Computed values

With r²SCAN, we obtain for SrB2O3F2 [P21] a bulk modulus B0 of 97 GPa.
Calculations on LuHO (lutetium oxyhydride) [F-43m, No. 216] with r²SCAN yield an electronic dielectric permittivity εel (r2SCAN meta-GGA) of 4.60.
Calculations on a (3 1 1)-oriented surface of YMgCu4 [F-43m, No. 216] with r²SCAN yield a surface energy of 1.44 J m-2.
Calculations on Pb7LaGdTh7Cl48 [P3, No. 143] with r2SCAN+rVV10 yield an enthalpy of formation of -2.16 eV per atom.
Calculations on WCrGe [I4/mmm] with r²SCAN yield a mean atomic volume of 15.2 A^3/atom.
With HSEsol, we obtain for Cu12Cd6ThGe5Te24 [C2, No. 5] an enthalpy of formation of -0.31 eV per atom.
With GGA-PBEsol, we obtain for ScPt4Zn11 [P4/mmm, No. 123] a net magnetic moment μ of 0.00 μB per atom.
With r²SCAN, we obtain for a (0 0 1)-oriented surface of CsNi12CuZn9As2 [P4/mmm, No. 123] a surface energy of 0.30 J m-2.